We ran HSE06 on an O vacancy with added NH near the interface of amorphous HfO2 on amorphous In2O3 (2.0 angstroms inside the HfO2 (amorphous) from interface 1) (remark: one site in one model; the passivant doesn't stay bonded at the defect) and found that its spin-only total magnetic moment of the supercell, charge state +4 is 2 μB and its Hirshfeld spin population of the most spin-polarized atom, N, charge state +4 is 1.05 μB.
We ran HSE06 on P_S in free-standing monolayer Janus 2H-WSSe (remark: such sites, shapes and spins missed their lab check) and found that its total magnetic moment (spin only) in charge state +1 is 0.0 μB, its separation between the P atom and its closest neighbour, W, for q = +1 is 2.34 Å, its Bader net charge on phosphorus in charge state +1 is -0.49 e, its total magnetic moment (spin only) in charge state 0 is 1 μB, its separation between the P atom and its closest neighbour, W, for q = 0 is 2.38 Å and its Bader net charge on phosphorus in charge state 0 is -0.51 e.
When interstitial H near the interface of amorphous HfO2 on amorphous SiO2 (0.8 Å into the amorphous SiO2 from interface 1, bonded to 1 O at charge +1, bonded to 1 Hf at charge -1) is calculated with HSE06 (remark: one site in one model), the spin-only total magnetic moment of the supercell, charge state -1 is 0.00 μB, the shortest bond length of the H atom, to Hf, charge state -1 is 1.801 Å and the IAO atomic charge of H for the defect in charge state -1 is -0.27 e.
We ran HSE06 on a V_Ga–H complex near the a-Al2O3/a-InGaZnO4 interface (2.2 angstroms inside the InGaZnO4 (amorphous) from interface 1) (remark: one site in one model; the passivant doesn't stay bonded at the defect; its depth differs with its charge) and found that its spin-only total magnetic moment of the supercell, charge state +1 is 1 μB, its shortest bond length of the H atom, to O, charge state +1 is 0.961 Å, its IAO atomic charge of H for the defect in charge state +1 is 0.39 e and its Hirshfeld spin population of the most spin-polarized atom, O, charge state +1 is 0.55 μB.
When a Si DB backed by three C atoms near the 4H-SiC(0001)/Al2O3 interface (0.9 Å into the 4H-SiC from its (0001) silicon-face interface with Al2O3 (interface 1)) is calculated with HSE06 (remark: one site in one model), the spin-only total magnetic moment of the supercell, charge state -1 is 0.00 μB, the shortest bond length of the Si atom, to C, charge state -1 is 1.981 Å and the IAO atomic charge of Si for the defect in charge state -1 is 0.39 e.
When O-vacancy defect near the interface of an amorphous HfO2 film on amorphous InGaZn4O7 (z = 0.9 Å into a-InGaZn4O7 (z = 0 at interface 2), bonding neighbors: 1 Hf, 1 In, 2 Zn) is calculated with HSE06 (remark: one site in one model), the spin-only total magnetic moment of the supercell, charge state +2 is 0.00 μB and the R_min(Zn-Zn) across the vacancy (charge +2) is 3.25 Å.
We ran HSE06 on an O vacancy with 2 F added, near the interface between amorphous SiO2 and the amorphous InGaZnO4 beneath it (model 2) (2.3 angstroms inside the InGaZnO4 (amorphous) from interface 1) (remark: one site in one model) and found that its spin-only total magnetic moment of the supercell, charge state 0 is 0.00 μB.
When a near-interface Si vacancy in SiO2/Si0.75Ge0.25(001) with the Si0.75Ge0.25 strained to match Si (4.8 angstroms inside the Si0.75Ge0.25 from interface 2, at a site with 1 Ge and 3 Si bonds) is calculated with HSE06 (remark: one site in one model), the spin-only total magnetic moment of the supercell, charge state 0 is 0.00 μB and the minimum Si-Ge distance across the vacancy (q = 0) is 2.75 Å.
When hydrogen interstitial close to the amorphous Al2O3/amorphous InGa3Zn2O8 interface (site in a-Al2O3 at 0.6 Å from interface no. 1, coordinated by 1 O in the +1 state and by 2 O in the -1 state) is calculated with HSE06 (remark: one site in one model; the H stays a proton, with its electrons on the stack's own atoms), the spin-only total magnetic moment of the supercell, charge state 0 is 1 μB, the shortest bond length of the H atom, to O, charge state 0 is 1.016 Å, the IAO atomic charge of H for the defect in charge state 0 is 0.36 e and the Hirshfeld spin population of the most spin-polarized atom, Ga, charge state 0 is 0.31 μB.
When an O vacancy near the interface of SiO2 on Si3N4 (2-coordinated site (all Si) in amorphous SiO2, 5.1 Å away from interface 1) is calculated with HSE06 (remark: one site in one model), the spin-only total magnetic moment of the supercell, charge state +1 is 1 μB, the R_min(Si-Si) across the vacancy (charge +1) is 4.42 Å and the Hirshfeld spin population of the most spin-polarized atom, Si, charge state +1 is 0.69 μB.
We ran HSE06 on a missing silicon atom near the interface of pseudomorphic Si0.5Ge0.5 on Si(001) (site bonded to 1 Ge + 3 Si, 0.7 Å into Si from interface 1) (remark: one site in one model) and found that its spin-only total magnetic moment of the supercell, charge state 0 is 0.00 μB and its minimum Si-Ge distance across the vacancy (q = 0) is 2.93 Å.
We ran HSE06+D3(BJ) on an O vacancy near the interface of amorphous HfO2 on monolayer WSe2 (5.0 Å into the amorphous HfO2 from interface 2, at a site bonded to 3 Hf) (remark: one site in one model) and found that its spin-only total magnetic moment of the supercell, charge state +1 is 1 μB, its R_min(Hf-Hf) across the vacancy (charge +1) is 3.52 Å and its Hirshfeld spin population of the most spin-polarized atom, Hf, charge state +1 is 0.24 μB.
When a single boron atom on a perfect, unsupported hexagonal SiO2 double layer (at its landing site) is calculated with rev-vdW-DF2 on r2SCAN+rVV10 geometries, the net spin moment is 1 μB.
We ran HSE06 on C in place of Si close to the boundary between the SiO2 film and the 4H-SiC(1-100) substrate (distance to interface 1: 2.0 Å, within 4H-SiC, site coordination: 4 C) (remark: one site in one model) and found that its spin-only total magnetic moment of the supercell, charge state +2 is 0.00 μB, its nearest-neighbor distance of the C atom, to C, charge state +2 is 1.462 Å and its IAO atomic charge of C for the defect in charge state +2 is 0.16 e.
We ran HSE06 on a Si dangling bond (backed by three Si, a centre of the Pb family) with added H near the interface of Si(110) surface covered with SiO2 (0.8 Å from interface 2 on the Si side) (remark: one site in one model) and found that its spin-only total magnetic moment of the supercell, charge state 0 is 0.00 μB.
We ran r2SCAN on an extra Cu atom in amorphous SiOₓ with x = 1.75 (q = +2, average of the lowest-energy sites of the cells) (remark: the glass is a bond-switching model; charge or spin leaves the guest in some cells) and found that its net magnetic moment (spin) is 1 μB.
When a vacant O site near the interface of amorphous Al2O3 on bixbyite-phase In2O3(001) (0.0 Å into the bixbyite In2O3 from interface 1, at a site bonded to 1 Al + 2 In) is calculated with HSE06 (remark: one site in one model), the spin-only total magnetic moment of the supercell, charge state 0 is 0.00 μB and the minimum Al-In distance across the vacancy (q = 0) is 2.71 Å.
We ran HSE06 on Se-substitutional P in freestanding ML 1T-PtSe2 (remark: such sites, shapes and spins missed their lab check) and found that its total magnetic moment (spin only) in charge state -1 is 0.0 μB, its separation between the P atom and its closest neighbour, Pt, for q = -1 is 2.39 Å and its Bader net charge on phosphorus in charge state -1 is 0.23 e.
When an N vacancy near the interface of Si3N4 on the polar faces of Al0.25Ga0.75N (2.3 Å into the amorphous Si3N4 from interface 2, the N face, (000-1), of Al0.25Ga0.75N against Si3N4, at a site bonded to 3 Si) is calculated with HSE06 (remark: one site in one model; the defect moves or rebonds away from this site), the spin-only total magnetic moment of the supercell, charge state 0 is 1 μB, the R_min(Si-Si) across the vacancy (charge 0) is 2.69 Å and the Hirshfeld spin population of the most spin-polarized atom, Si, charge state 0 is 0.50 μB.
When O vacancy with added F near the amorphous HfO2/amorphous In3GaZn2O8 interface (0.0 angstroms inside the HfO2 (amorphous) from interface 2) is calculated with HSE06 (remark: one site in one model), the spin-only total magnetic moment of the supercell, charge state +1 is 0.00 μB, the shortest bond length of the F atom, to In, charge state +1 is 2.2 Å and the IAO atomic charge of F for the defect in charge state +1 is -0.53 e.
When an Hf3≡O• dangling bond near the a-HfO2/1L MoS2 interface (1.5 angstroms inside the HfO2 (amorphous) from interface 2) is calculated with HSE06+D3(BJ) (remark: one site in one model), the spin-only total magnetic moment of the supercell, charge state -1 is 0.00 μB, the shortest bond length of the O atom, to Hf, charge state -1 is 2.069 Å and the IAO atomic charge of O for the defect in charge state -1 is -0.82 e.
When free-standing monolayer 1H-WS2 with two S vacancies, one in each face and as close as they can be (in a periodic sheet of 79 atoms) is calculated with r2SCAN+rVV10, the net spin moment is 0.00 μB, the radius of the widest straight channel through the sheet (to the nuclei) is 1.74 Å and the largest displacement of an atom as the defect relaxes is 0.20 Å.
We ran HSE06 on a Si dangling bond (backed by three Si) near the interface of HfO2/nitrided SiO2 on Si(001) (distance from interface 4 0.5 Å, within Si, underside (001) face adjoining SiO2) (remark: one site in one model) and found that its spin-only total magnetic moment of the supercell, charge state 0 is 1 μB, its nearest-neighbor distance of the Si atom, to Si, charge state 0 is 2.346 Å, its IAO atomic charge of Si for the defect in charge state 0 is -0.03 e and its Hirshfeld spin population of the most spin-polarized atom, Si, charge state 0 is 0.55 μB.
We ran HSE06 on a Ga vacancy near the interface of Al2O3 on GaN(0001) (6.1 Å deep in GaN from interface 1, the Ga-polar (0001) face of GaN in contact with Al2O3, 4-fold N coordinated) (remark: one site in one model; the defect moves or rebonds away from this site) and found that its spin-only total magnetic moment of the supercell, charge state +4 is 1 μB, its R_min(N-N) across the vacancy (charge +4) is 1.42 Å and its Hirshfeld spin population of the most spin-polarized atom, N, charge state +4 is 0.41 μB.